Calculated properties

crystal; system; functional; remark; result
polar orthorhombic ZrO2 (space group 29) with a cation-site Ce fraction of 18.8%; fully relaxed at zero stress, one Zr26Ce6O64 special quasirandom structure, uniform switching path that exchanges the polar and spacer layers; HSE06 on r2SCAN+rVV10 geometries; not checked against measurements; polarization switching barrier 14.2 meV per formula unit
formation of [GeF5(H2O)]⁻ from [GeF4(H2O)2] and F⁻ in water with release of H2O; -; r2SCAN-D4/SMD//B3LYP-D4 with no outer waters; "the same calculation in ωB97M-V/SMD missed its lab check; the method's mean absolute error on like measurements is 8.8 log units"; log10 of the association constant at 25 °C 21.9
reaction Cu(hfac)* → Cu(CF3C(O)CC(CF3)O)* + H* on Cu(111); hfac: hexafluoroacetylacetonate; harmonic transition-state theory on rev-vdW-DF2; this method missed its lab check on barriers; "log₁₀ of the forward rate constant k_f (s⁻¹) at 200 °C -10.9; log₁₀ of the forward rate constant k_f (s⁻¹) at 300 °C -6.7; log₁₀ of the forward rate constant k_f (s⁻¹) at 400 °C -3.6; log10 of the site-normalized backward rate constant in s⁻¹ at unit coverages, 300 °C -0.3"
amorphous InGaZnO4 of low density (5.24 g/cm³); "Zn atom (bonded to 4 O; 3.08 Å from the defect) at an O vacancy holding one H (charge +1; as H on metal; the missing O was bonded to 2 Ga and 1 Zn; nearest metals Ga at 1.8 Å, Ga at 1.9 Å, Zn at 2.6 Å, Zn at 3.0 Å and Zn at 3.2 Å)"; DFT (r2SCAN); "such values missed their lab check; a learned potential made the glass"; "C_Q (e²qQ/h) of ⁶⁷Zn 27.7 MHz; electric-field-gradient (EFG) asymmetry η 0.24"
bare Mo(110) slab; "reaction [C6H5N]H* + InMe3 → [C6H5N]InMe2* + CH4 (InMe3 = trimethylindium) at a full inhibitor layer of aniline (bound by aniline → C6H6N* + ½ H2; 2.6 per nm²), 1.54 nm² supercell, gas pressure 10 Pa"; transition-state theory on optB88-vdW//r2SCAN+rVV10; "not checked against measurements; its electronic state is in doubt; with estimated vibrations"; "log10 of the net rate per site in s⁻¹ at 150 °C, ignoring competing reactions -8.8; log10 of the net rate per site in s⁻¹ at 250 °C, ignoring competing reactions -7.5; log10 of the net rate per site in s⁻¹ at 350 °C, ignoring competing reactions -6.5"
dipolar dissociation (DD) channel e⁻ + SiFClBr → F⁻ + [SiClBr]⁺ + e⁻ (gas phase); -; PBE0-D3(BJ)//ωB97X-D3(BJ); not checked against measurements; thermodynamic energy threshold E_thr at 0 K 10.69 eV
amorphous indium-zinc oxide (5:1 In:Zn); "In atom (bonded to 5 O; to 6 O without the defect; 2.32 Å from the defect) at an O vacancy (charge +2; the missing O was bonded to 4 In; nearest metals In at 2.1 Å, In at 2.2 Å, In at 2.3 Å, In at 2.3 Å and In at 3.4 Å)"; DFT (r2SCAN); "not checked against measurements; a learned potential made the glass; includes a lasting rearrangement of the glass; without the cell's charged background, about 0.2 eV higher per unit of positive charge; with the core hole its sign may differ"; "initial-state In 1s binding energy relative to the average for indium in the defect-free film 0.20 eV; initial-state ΔBE(In 1s) vs. the same atom without the defect 0.23 eV"
a-InGaZnO (In:Ga:Zn = 4:2:3); "O atom (bonded to 2 In and 1 Ga; 2.87 Å from the defect) at an O vacancy (charge +2; the missing O was bonded to 2 In and 2 Zn; nearest metals In at 2.2 Å, Zn at 2.3 Å, Zn at 2.4 Å, In at 2.5 Å and In at 3.4 Å)"; DFT (r2SCAN); "such values missed their lab check; a learned potential made the glass"; "¹⁷O quadrupolar coupling constant C_Q 5.55 MHz; electric-field-gradient (EFG) asymmetry η 0.28"
hydroxylated m-HfO2(-111) with terminal and bridging OH coverages of 2.3 and 2.3 nm⁻²; F atom (bonded to Hf of the surface) of reacted CF2 (split into CHF (with H from the slab, on O) and F (on Hf)), adsorbate coverage of 0.76 per nm²; r2SCAN ΔSCF on r2SCAN+rVV10 geometries; "not checked against measurements; other products may be lower"; "ΔE_B(F 1s) relative to C-bonded F in CF2 gas -6.17 eV; F 1s binding-energy shift excluding final-state relaxation, relative to F bound to C in gaseous CF2 -3.62 eV; F 1s core-level shift minus its initial-state part, relative to F bonded to C in gas-phase CF2 -2.55 eV"
single gas-phase pair of neutral C and Mg atoms; lowest-energy state found, zero impact parameter, as a function of c.m. collision energy; scalar-relativistic LDA; not checked against measurements; "minimum approach distance at an energy of 1 eV 1.516 Å; minimum approach distance at an energy of 3 eV 1.422 Å; minimum approach distance at an energy of 10 eV 1.211 Å; minimum approach distance at an energy of 30 eV 0.918 Å; minimum approach distance at an energy of 100 eV 0.640 Å; minimum approach distance at an energy of 300 eV 0.4468 Å"
zincblende GeSi; K_Si, chemical potentials referenced to the elemental phases; hybrid DFT (HSE06); "not converged with the cell's size; not checked against measurements"; "formation energy with the Fermi level at midgap 4.31 eV; stable charge state q at midgap E_F 0.00 e; formation energy at the VBM for charge state +1 3.93 eV; formation energy at the VBM for charge state 0 4.31 eV; formation energy at the VBM for charge state -1 5.05 eV"
reaction Co(SiCl3)(CO)4⁺(g) → Co(SiCl3)(CO)3(g) + CO⁺(g); -; ωB97M-V//ωB97X-D3(BJ); "not checked against measurements; the double hybrid and the other functionals disagree"; ΔE of dissociation at 0 K 7.69 eV
chlorine at the coincidence-lattice interface between Ru(0001) and the Si-terminated (111) face of cubic 3C-SiC; one solute atom per 0.76 nm², with SiC strained 1.4% and 1.4% to fit a 4:3 surface-cell match at 30° rotation; DFT (PBEsol); "the same calculation in r2SCAN missed its lab check; an idealized interface, with no sites tried inside the SiC"; Rice-Wang embrittlement energy per solute atom, signed negative for embrittlers and positive for cohesion enhancers, solute ending up on the Ru fracture surface -4.43 eV
polar Pca2₁ HfO2 with cation-site La and anion-site F fractions of 12.5% and 6.25% respectively; fully relaxed at zero stress, one Hf28La4O60F4 special quasirandom structure, uniform switching path that exchanges the polar and spacer layers; r2SCAN+rVV10; not checked against measurements; "E_reversed − E_initial (dopants fixed in place) 70.8 meV per formula unit; switched charge density along c divided by two (P_s) 44.5 μC/cm2"
amorphous In-Ga-Zn oxide (In:Ga:Zn = 2:1:2); "Ga atom (bonded to 4 O; to 5 O without the defect; 2.42 Å from the defect) at interstitial H (charge +1; as a hydroxyl; nearest metals Ga at 2.4 Å, In at 2.4 Å, In at 2.7 Å, Zn at 2.8 Å and Zn at 3.0 Å)"; DFT (r2SCAN); "such values missed their lab check; a learned potential made the glass"; "⁷¹Ga C_Q 18.6 MHz; electric-field-gradient (EFG) asymmetry η 0.24"
reaction Ni(iPr-amd)2* → Ni(CH3CH(CH3)NC(CH3)NC(CH3)CH3)(iPr-amd)* + H* on Al/Ni-terminated NiAl(110) precovered with 12.2 Al per nm²; 1.64 nm² cell, iPr-amd: N,N'-diisopropylacetamidinate; optB88-vdW//rev-vdW-DF2; "the same calculation in rev-vdW-DF2 missed its lab check on clean surfaces' barriers; the surface itself rearranges"; E_a,app (from the gas-phase reactant) -2.70 eV